Relaxed structures from a DFT study of Nb at the coincidence interface of Rh(111) with Al-terminated α-Al2O3(0001)

They can include metastable forms and reference structures, such as a clean host or a free molecule. Learned potentials proposed many of the starting structures, and made any amorphous part.

A periodic cell (Al32NbO48Rh83), relaxed in r2SCAN with the first 28 atoms held:
164
Lattice="8.0621 4.6547 0 -8.0621 4.6547 0 0 0 24.9" pbc="T T T"
O 1.308 0.843 20.363
O 2.65 3.04 20.363
O 0.077 3.103 20.363
O -2.723 3.17 20.363
O 5.339 3.17 20.363
O -3.954 5.43 20.363
O -1.381 5.367 20.363
O 4.108 5.43 20.363
O 6.681 5.367 20.363
O 1.308 5.498 20.363
O 2.65 7.694 20.363
O 0.077 7.758 20.363
Al -1.342 2.329 20.955
Al -5.374 4.656 20.955
Al 2.689 4.656 20.955
Al -1.342 6.983 20.955
Rh 0.012 1.549 23.277
Rh 2.687 1.564 23.277
Rh -4.019 3.876 23.277
Rh -1.344 3.892 23.277
Rh 1.336 3.872 23.277
Rh 4.043 3.876 23.277
Rh 6.718 3.892 23.277
Rh -2.695 6.2 23.277
Rh 0.012 6.203 23.277
Rh 2.687 6.219 23.277
Rh 5.367 6.2 23.277
Rh 1.336 8.527 23.277
Rh -1.344 0.789 0.539
Rh -5.374 3.116 0.538
Rh -2.68 3.096 0.538
Rh -0.015 3.099 0.539
Rh 2.687 3.118 0.54
Rh -6.712 5.423 0.54
Rh -4.043 5.427 0.539
Rh -1.346 5.443 0.54
Rh 1.352 5.423 0.54
Rh 4.018 5.427 0.539
Rh -2.68 7.753 0.54
Rh -0.013 7.755 0.54
Rh 0 0 2.712
Rh -4.033 2.329 2.708
Rh -1.347 2.329 2.727
Rh 1.34 2.33 2.702
Rh 4.028 2.332 2.706
Rh -5.377 4.658 2.723
Rh -2.691 4.661 2.709
Rh -0.005 4.656 2.706
Rh 2.681 4.656 2.729
Rh 5.372 4.658 2.706
Rh -1.347 6.985 2.723
Rh 1.341 6.983 2.702
Rh -2.693 1.555 4.92
Rh -0.006 1.552 4.911
Rh 2.683 1.555 4.912
Rh -6.723 3.881 4.912
Rh -4.035 3.879 4.91
Rh -1.352 3.879 4.914
Rh 1.339 3.883 4.911
Rh 4.028 3.886 4.914
Rh 6.714 3.885 4.912
Rh -2.693 6.207 4.911
Rh -0.005 6.208 4.912
Rh 2.685 6.21 4.911
Rh -1.352 0.782 7.118
Rh 1.336 0.783 7.114
Rh -5.393 3.115 7.088
Rh -2.695 3.103 7.124
Rh 0.007 3.115 7.082
Rh 2.691 3.112 7.112
Rh -4.041 5.427 7.116
Rh -1.347 5.426 7.114
Rh 1.344 5.44 7.116
Rh 4.026 5.439 7.123
Rh -2.693 7.743 7.082
Rh -0.012 7.764 7.115
Rh -0.004 0.004 9.3
Rh -1.378 2.318 9.32
Rh 1.332 2.336 9.252
Rh 4.03 2.333 9.294
Rh -5.374 4.649 9.292
Rh -2.707 4.653 9.284
Rh -0.006 4.652 9.295
Rh 2.679 4.674 9.294
Rh 5.367 4.689 9.303
Rh -1.356 6.989 9.269
Rh 1.35 6.985 9.278
Rh -4.027 2.325 9.37
Rh 1.405 3.837 11.431
Rh -2.625 6.171 11.434
Rh 0.006 6.28 11.449
Rh -0.013 1.629 11.453
Rh -1.431 3.856 11.463
Rh 6.642 3.856 11.451
Rh 4.01 3.963 11.454
Rh -5.437 6.168 11.45
Rh 1.417 8.489 11.454
Rh -4.03 3.893 11.555
Rh 2.676 6.2 11.554
Nb 5.393 6.191 11.606
Al 4.032 2.33 13.345
Al -8.05 4.654 13.343
Al 0.015 4.654 13.343
O -2.638 1.522 13.713
O 0.051 1.644 13.849
O 2.581 1.558 13.847
O -1.439 3.87 13.827
O 6.624 3.866 13.841
O -4.009 3.964 13.783
O 4.079 3.979 13.836
O -2.614 6.144 13.832
O 2.61 6.187 13.785
O 0.026 6.305 13.826
O 1.409 8.452 13.844
O 1.399 3.784 13.859
Al -4.045 2.342 14.492
Al -1.308 2.333 14.76
Al 2.671 4.638 14.751
Al -5.382 4.687 14.751
Al -1.339 6.981 14.789
Al 5.416 4.613 15.018
Al -2.687 4.708 14.985
Al 1.304 6.961 14.992
Al 1.349 2.331 15.058
O -2.731 3.022 15.826
O 4.002 5.519 15.829
O -5.284 3.107 15.851
O -1.348 0.89 15.979
O -0.117 3.046 16.009
O 2.704 3.24 16.008
O -6.608 5.361 16.006
O -4.126 5.378 15.991
O 1.445 5.377 15.994
O -1.354 5.526 15.986
O -2.594 7.715 15.995
O -0.078 7.698 15.989
Al 4.046 2.343 16.916
Al -0.022 4.662 16.911
Al 0.011 9.288 16.91
Al -4.028 2.328 17.043
Al -1.287 2.294 17.418
Al 2.626 4.624 17.417
Al -5.367 4.717 17.408
Al -1.342 6.982 17.398
O 0.049 1.421 18.193
O -2.772 1.601 18.179
O 2.777 1.656 18.195
O -4.025 3.778 18.181
O 4.054 3.808 18.163
O -1.291 3.936 18.162
O 1.206 3.902 18.196
O 6.812 3.952 18.184
O 0.017 6.091 18.187
O -2.793 6.252 18.189
O 2.778 6.257 18.181
O 1.272 8.552 18.162
Al 1.346 2.327 19.274
Al -2.685 4.661 19.257
Al 5.38 4.651 19.257
Al 1.34 6.982 19.256
Al -4.03 2.328 19.55
Al 4.034 2.331 19.506
Al -8.059 4.653 19.504
Al -0.002 4.655 19.505

A slab (Al32NbO48Rh83), relaxed in r2SCAN with the first 28 atoms held:
164
Lattice="8.0621 4.6547 0 -8.0621 4.6547 0 0 0 35.74" pbc="T T F"
O 1.308 0.843 13.251
O 2.65 3.039 13.251
O 0.077 3.103 13.251
O -2.723 3.17 13.251
O 5.34 3.17 13.251
O -3.954 5.43 13.251
O -1.381 5.367 13.251
O 4.108 5.43 13.251
O 6.681 5.367 13.251
O 1.308 5.497 13.251
O 2.65 7.694 13.251
O 0.077 7.757 13.251
Al -1.342 2.328 13.843
Al -5.373 4.655 13.843
Al 2.689 4.655 13.843
Al -1.342 6.983 13.843
Rh 0.012 1.548 16.164
Rh 2.687 1.564 16.164
Rh -4.019 3.876 16.164
Rh -1.344 3.891 16.164
Rh 1.336 3.872 16.164
Rh 4.043 3.876 16.164
Rh 6.718 3.891 16.164
Rh -2.695 6.199 16.164
Rh 0.012 6.203 16.164
Rh 2.687 6.219 16.164
Rh 5.367 6.199 16.164
Rh 1.336 8.527 16.164
Al 0.001 0.001 6.498
Al -4.03 2.328 6.498
Al 4.032 2.328 6.498
Al 0.001 4.655 6.498
O 2.576 1.531 6.706
O 0.039 1.661 6.706
O 1.42 3.793 6.706
O -1.455 3.859 6.706
O 6.607 3.859 6.706
O -3.992 3.988 6.706
O 4.071 3.988 6.706
O -2.611 6.12 6.705
O 5.451 6.12 6.706
O 2.576 6.186 6.706
O 0.039 6.315 6.706
O 1.42 8.447 6.706
Al -1.342 2.328 7.621
Al -5.373 4.655 7.621
Al 2.689 4.655 7.621
Al -1.342 6.983 7.621
Al 1.345 2.328 7.875
Al -2.686 4.655 7.875
Al 5.376 4.655 7.875
Al 1.345 6.983 7.874
O -1.342 0.876 8.883
O -2.6 3.054 8.883
O -0.085 3.055 8.883
O -5.373 3.203 8.883
O 2.689 3.203 8.883
O -6.631 5.381 8.883
O -4.116 5.382 8.883
O 1.431 5.381 8.883
O 3.946 5.382 8.883
O -1.342 5.531 8.883
O -2.6 7.708 8.883
O -0.085 7.709 8.883
Al 0.001 0.001 9.772
Al -4.03 2.328 9.771
Al 4.032 2.328 9.772
Al 0.001 4.656 9.771
Al -1.342 2.328 10.218
Al -5.373 4.655 10.218
Al 2.689 4.655 10.218
Al -1.342 6.983 10.218
O 0.011 1.448 11.089
O 2.774 1.613 11.089
O -4.02 3.776 11.089
O 4.042 3.775 11.089
O -1.257 3.94 11.089
O 1.25 3.923 11.089
O 6.805 3.94 11.089
O 0.011 6.103 11.089
O -2.781 6.251 11.089
O 2.774 6.268 11.089
O 5.281 6.251 11.089
O 1.25 8.578 11.089
Al 1.345 2.328 12.082
Al -2.686 4.655 12.082
Al 5.376 4.655 12.082
Al 1.345 6.983 12.082
Al 0.001 0.001 12.346
Al -4.03 2.328 12.346
Al 4.033 2.328 12.347
Al 0.001 4.655 12.346
Rh -1.343 0.79 18.324
Rh -5.374 3.117 18.322
Rh -2.676 3.095 18.324
Rh -0.013 3.097 18.324
Rh 2.689 3.117 18.322
Rh -6.707 5.422 18.328
Rh -4.044 5.425 18.322
Rh -1.343 5.445 18.328
Rh 1.355 5.422 18.322
Rh 4.018 5.425 18.328
Rh -2.677 7.749 18.322
Rh -0.013 7.752 18.322
Rh -0.001 0 20.493
Rh -1.345 2.327 20.518
Rh 1.342 2.327 20.492
Rh 4.03 2.327 20.495
Rh -5.374 4.653 20.515
Rh -2.688 4.654 20.492
Rh -0.001 4.654 20.493
Rh 2.685 4.653 20.515
Rh 5.373 4.655 20.492
Rh -1.345 6.983 20.514
Rh 1.343 6.982 20.495
Rh 4.031 6.981 20.493
Rh -2.687 1.552 22.711
Rh -0.002 1.552 22.71
Rh 2.684 1.554 22.709
Rh -4.044 3.886 22.686
Rh -1.344 3.877 22.71
Rh 1.355 3.886 22.687
Rh 4.033 3.88 22.709
Rh -2.689 6.203 22.709
Rh 0 6.203 22.709
Rh 2.689 6.208 22.709
Rh -1.345 8.519 22.686
Rh 1.34 8.534 22.709
Rh -1.344 0.779 24.909
Rh 1.34 0.778 24.915
Rh -5.376 3.105 24.916
Rh -2.685 3.102 24.909
Rh -0.003 3.102 24.908
Rh 2.688 3.105 24.917
Rh -4.033 5.431 24.916
Rh -1.344 5.427 24.915
Rh 1.345 5.43 24.916
Rh 4.033 5.432 24.916
Rh -2.687 7.757 24.916
Rh -0.001 7.757 24.916
Rh -0.008 0.011 27.094
Rh -4.019 2.328 27.093
Rh 1.33 2.327 27.093
Rh 4.03 2.327 27.087
Rh -2.682 4.643 27.094
Rh -0.007 4.643 27.094
Rh -5.377 4.656 27.091
Rh 2.687 4.655 27.092
Rh 5.381 4.665 27.093
Rh -1.344 6.981 27.091
Rh 1.343 6.982 27.086
Nb -1.345 2.327 27.189
Rh -4.028 3.874 29.249
Rh 4.018 3.868 29.238
Rh 6.715 3.884 29.249
Rh -5.361 6.201 29.237
Rh -2.692 6.222 29.237
Rh 0.002 6.221 29.237
Rh 2.671 6.201 29.238
Rh 1.355 8.522 29.237
Rh 0.003 1.549 29.288
Rh -1.345 3.883 29.288
Rh 1.335 3.874 29.251
Rh 5.369 6.203 29.288

A slab (Al32NbO48Rh83), relaxed in r2SCAN with the first 28 atoms held:
164
Lattice="8.0621 4.6547 0 -8.0621 4.6547 0 0 0 35.74" pbc="T T F"
O 1.308 0.843 13.251
O 2.65 3.039 13.251
O 0.077 3.103 13.251
O -2.723 3.17 13.251
O 5.34 3.17 13.251
O -3.954 5.43 13.251
O -1.381 5.367 13.251
O 4.108 5.43 13.251
O 6.681 5.367 13.251
O 1.308 5.497 13.251
O 2.65 7.694 13.251
O 0.077 7.757 13.251
Al -1.342 2.328 13.843
Al -5.373 4.655 13.843
Al 2.689 4.655 13.843
Al -1.342 6.983 13.843
Rh 0.012 1.548 16.164
Rh 2.687 1.564 16.164
Rh -4.019 3.876 16.164
Rh -1.344 3.891 16.164
Rh 1.336 3.872 16.164
Rh 4.043 3.876 16.164
Rh 6.718 3.891 16.164
Rh -2.695 6.199 16.164
Rh 0.012 6.203 16.164
Rh 2.687 6.219 16.164
Rh 5.367 6.199 16.164
Rh 1.336 8.527 16.164
Al 0.002 0.001 6.5
Al -4.03 2.328 6.5
Al 4.032 2.328 6.499
Al 0.001 4.655 6.5
O 2.576 1.531 6.707
O 0.04 1.66 6.708
O 1.42 3.793 6.708
O -1.455 3.859 6.708
O 6.607 3.859 6.708
O -3.991 3.988 6.708
O 4.071 3.988 6.708
O -2.611 6.12 6.708
O 5.451 6.12 6.708
O 2.576 6.186 6.708
O 0.04 6.315 6.708
O 1.42 8.447 6.708
Al -1.342 2.328 7.623
Al -5.373 4.655 7.623
Al 2.689 4.655 7.623
Al -1.342 6.983 7.623
Al 1.345 2.328 7.876
Al -2.686 4.655 7.876
Al 5.376 4.655 7.876
Al 1.345 6.983 7.876
O -1.342 0.876 8.885
O -2.6 3.054 8.885
O -0.085 3.055 8.884
O -5.373 3.203 8.884
O 2.689 3.203 8.885
O -6.631 5.381 8.884
O -4.116 5.382 8.885
O 1.431 5.381 8.885
O 3.946 5.382 8.884
O -1.342 5.531 8.885
O -2.6 7.708 8.885
O -0.085 7.709 8.885
Al 0.001 0.001 9.773
Al -4.03 2.328 9.773
Al 4.032 2.328 9.773
Al 0.001 4.655 9.773
Al -1.342 2.328 10.22
Al -5.373 4.655 10.22
Al 2.689 4.655 10.22
Al -1.342 6.983 10.22
O 0.011 1.448 11.09
O 2.774 1.613 11.09
O -4.02 3.775 11.09
O 4.042 3.775 11.09
O -1.257 3.94 11.09
O 1.25 3.923 11.09
O 6.805 3.94 11.09
O 0.011 6.103 11.09
O -2.781 6.251 11.09
O 2.774 6.268 11.09
O 5.281 6.251 11.09
O 1.25 8.578 11.09
Al 1.345 2.328 12.083
Al -2.686 4.655 12.083
Al 5.376 4.655 12.083
Al 1.345 6.983 12.083
Al 0.001 0.001 12.347
Al -4.03 2.328 12.347
Al 4.033 2.328 12.347
Al 0.001 4.655 12.347
Rh -1.343 0.788 18.324
Rh -5.373 3.115 18.325
Rh -2.677 3.095 18.324
Rh -0.014 3.096 18.325
Rh 2.688 3.117 18.325
Rh -6.709 5.422 18.325
Rh -4.043 5.424 18.324
Rh -1.344 5.442 18.325
Rh 1.355 5.422 18.324
Rh 4.018 5.425 18.324
Rh -2.677 7.751 18.325
Rh -0.013 7.753 18.324
Rh -1.347 2.325 20.514
Rh 1.341 2.326 20.494
Rh 4.029 2.327 20.494
Rh -5.375 4.653 20.512
Rh -2.689 4.657 20.5
Rh -0.002 4.653 20.494
Rh 2.683 4.652 20.518
Rh 5.373 4.655 20.497
Rh -1.345 6.982 20.512
Rh 1.343 6.98 20.493
Rh 4.031 6.98 20.497
Rh 0.001 9.306 20.501
Rh -0.003 1.55 22.707
Rh 2.686 1.55 22.704
Rh -4.031 3.877 22.708
Rh -1.346 3.877 22.707
Rh 1.345 3.879 22.704
Rh 4.03 3.879 22.708
Rh 6.716 3.88 22.708
Rh -2.689 6.201 22.703
Rh -0.002 6.205 22.704
Rh 2.688 6.205 22.708
Rh 5.373 6.205 22.717
Rh 1.339 8.534 22.703
Rh -1.346 0.776 24.922
Rh 1.337 0.781 24.913
Rh -2.688 3.1 24.921
Rh 0.013 3.111 24.882
Rh 2.695 3.105 24.914
Rh -4.036 5.42 24.914
Rh -1.342 5.422 24.913
Rh 1.349 5.436 24.914
Rh 4.031 5.43 24.922
Rh -2.688 7.738 24.882
Rh -0.011 7.758 24.914
Rh 2.67 7.767 24.883
Rh -1.357 2.32 27.133
Rh 1.341 2.332 27.081
Rh 0.003 4.649 27.081
Rh -5.383 4.651 27.087
Rh -2.689 4.654 27.103
Rh 2.684 4.652 27.108
Rh 5.372 4.665 27.127
Rh -4.027 6.977 27.082
Rh -1.351 6.977 27.087
Rh 1.342 6.987 27.082
Rh 4.039 6.975 27.127
Rh -0.001 9.308 27.103
Rh 1.332 3.872 29.247
Rh -2.69 6.214 29.246
Rh 1.35 8.527 29.246
Rh -0.004 1.536 29.262
Nb -2.687 1.551 29.261
Rh -4.021 3.886 29.26
Rh -1.359 3.884 29.262
Rh 4.015 3.885 29.259
Rh -5.376 6.204 29.257
Rh -0.003 6.206 29.257
Rh 2.684 6.189 29.259
Rh -1.333 8.538 29.26
